DFT results

Crystal & Space group & System & Theory & Specific surface energy [J/m2] \\
\hline
theta-Al₂Cu & - & (100) surface plane, 9.1 Å slab & PBE & 1.32 \\
monoclinic YScN₂ & C2/m, #12 & (010) surface plane, 8.3 Å slab & PET-MAD-S 1.6 (machine-learned potential) & 2.54 \\